According to r2SCAN, orthorhombic La2Ag3Au in No. 25 has a DOS near EF (about ±0.2 eV) of 0.783 states/eV per atom.